Compound	Space group	System	Method	Remark	Result
transition state for gas-phase ligand exchange between SnH₂(CH₃)₂ and BH₃ to give SnH₃(CH₃) and BH₂CH₃	-	on the singlet potential energy surface	ωB97X-D3(BJ)	-	magnitude of the imaginary vibrational frequency 294 cm-1; length of the extra tin-boron bond connecting the two reaction partners 2.66 angstrom; Mayer bond order of the extra tin–boron bond connecting the two reactant fragments 0.18; sum of Hirshfeld atomic charges Σq over the fragment from reactant 1 0.24 e
tetragonal SrTiO3	I4/mcm	Cu on Ti's site, net spin 1 μB at charge +2 and 0 μB at charge +1	DD-r2SCAN + one-dimensional multiphonon theory with HSE06 coupling	a lower electronic state was found; depends on the cell's size; may include a distortion of the host itself; from an extrapolated curve; other routes probably dominate; such values missed their lab check badly, and real capture can be far faster	hole capture cross-section σp at 300 K via direct multiphonon emission, defect charge q = +1 before capture 4.5e-17 cm²
wurtzite AlN with Hf on 2.08% of the cation sites and C on 2.08% of the anion sites	-	0 GPa, one Al₄₇HfCN₄₇ quasirandom supercell, spatially uniform +P to −P switching through P6_3/mmc	r2SCAN	not checked against measurements	polarization reversal barrier 224.5 meV per formula unit; ΔE between final and initial polarization states, E_final − E_initial, with dopants kept on their original sites 3.6 meV per formula unit; ½ΔP on switching, c-axis component 132.1 μC/cm2
hydroxylated m-ZrO₂(1̄11) slab with 4.5 bridge-bonded OH per nm² of surface	-	surface Zr atom (bonded to 6 O, and to Cl of the adsorbate; 1.3 Å below the adsorbate-free surface's top heavy atom) beside the adsorbed product of the step O-H* + AlMe2Cl → O-AlMeCl* + CH4, adsorption density 0.75 nm⁻²	PBEsol ΔSCF on r2SCAN+rVV10 geometries	its lab check passed, but had no case like this; its calibration, in a metal, may not carry over; the product may have lower forms; less sure for a transition metal in a compound	Zr 3d5/2 binding energy (referenced to the vacuum level of the adsorbate-free surface, calibrated to one measured line) 186.16 eV